Computed values

tetragonal (P42/nmc) ZrO2 with Ge on 6.25% of the cation sites, clamped to the polar phase's (001) plane at -3% biaxial strain, in its own lowest orientation, one quasi-random Zr30Ge2O64 cell
functional: PBEsol
remark: the same calculation in r2SCAN+rVV10 missed its lab check
energy relative to the polar Pca21 film: -44.0 meV per formula unit

ZrO₂ in the tetragonal P42/nmc phase, clamped to the polar phase's (111) plane at -2% biaxial strain, in its own lowest orientation
functional: LDA
remark: the same calculation in r2SCAN+rVV10 missed its lab check
energy relative to the polar Pca21 film: -9.1 meV per formula unit

monoclinic (P21/c) ZrO2 with Sc on 6.25% of the cation sites and compensating vacancies on 1.56% of the O sites, clamped to the polar phase's (001) plane at -2% biaxial strain, in its own lowest orientation, one quasi-random Zr30Sc2O63 cell
functional: r2SCAN+rVV10
remark: not checked against measurements
energy relative to the polar Pca21 film: -24.3 meV per formula unit

Y-doped monoclinic Hf₀.₅Zr₀.₅O₂ (P21/c) with Y on 6.25% of cation sites and charge-compensating vacancies on 1.56% of O sites, clamped to the polar phase's (001) plane at -1% biaxial strain, in its own lowest orientation, one quasi-random Hf15Zr15Y2O63 cell
functional: LDA
remark: not checked against measurements
energy relative to the polar Pca21 film: -18.8 meV per formula unit

magnesium-doped ZrO₂ in the polar Pca2_1 phase, Mg on 3.12% of cation sites with compensating V_O on 1.56% of O sites, clamped to the polar phase's (111) plane at -1% biaxial strain, in its own lowest orientation, one quasi-random Zr31MgO63 cell
functional: r²SCAN
remark: not checked against measurements
energy relative to the polar Pca21 film: 0.0 meV per formula unit

antipolar Pbca phase of Hf₀.₅Zr₀.₅O₂ with 6.25% Ce substitution on the cation sublattice, clamped to the polar phase's (111) plane at 0% biaxial strain, in its own lowest orientation, one quasi-random Hf15Zr15Ce2O64 cell
functional: LDA
remark: not checked against measurements
energy relative to the polar Pca21 film: -11.2 meV per formula unit

aluminum-doped HfO₂ in the polar Pca2_1 phase, Al on 6.25% of cation sites with compensating V_O on 1.56% of O sites, clamped to the polar phase's (001) plane at +1% biaxial strain, in its own lowest orientation, one quasi-random Hf30Al2O63 cell
functional: r²SCAN
remark: not checked against measurements
energy relative to the polar Pca21 film: -5.2 meV per formula unit

polar orthorhombic (Pca21) HfO2 with Ca on 3.12% of the cation sites and compensating vacancies on 1.56% of the O sites, clamped to the polar phase's (111) plane at -3% biaxial strain, in its own lowest orientation, one quasi-random Hf31CaO63 cell
functional: r2SCAN+rVV10
remark: not checked against measurements
energy relative to the polar Pca21 film: -0.5 meV per formula unit